Computed values

[r²SCAN] beta-CNb2 (space group P-31m, no. 162): phonon-limited resistivity at 300 K = 37 μΩ cm; vs lab value: CNb2 (hcp, P63/mmc): resistivity 65 μΩ cm (298 K)
[r²SCAN] ThRhSn (space group P-62m): phonon-limited resistivity at 300 K = 46 μΩ cm